Computed values

O-deficient site (V_O) with added N close to the a-HfO2/a-SiO2 interface, in the amorphous HfO2, 2.0 Å away from interface 1; r2SCAN meta-GGA (remark: one site in one model; the glass itself may hold the carrier; the passivant doesn't stay bonded at the defect; the defect moves or rebonds away from this site; a nearby site is lower; a lower state of another sort isn't counted; includes a wider rearrangement of the stack; an unsure charge correction; the same calculation in HSE06 missed its lab check); transition level above valence band of amorphous HfO2 (+5/+4): 0.25 eV